Crystal  Symmetry  Case  Method  Remark  Luminescence band width at 0 K for capture of an electron by the defect with charge +1 [eV]  PL FWHM (0 K, hole capture, initial charge 0) [eV]
4H-carborundum  P63mc, no. 186  nearest-neighbor C_i–H_i pair, total magnetic moment 0 μB for q = +1 and 1 μB for q = 0  HISS  such values missed their lab check  0.52  0.50